Simulation summary

## Ga2AlInO6 [R3]
r²SCAN results
remark: doubtful: it includes the strain energy of another functional's geometry
mixing enthalpy with respect to R3c GaAlO₃ and R3c GaInO₃: 22.45 meV per atom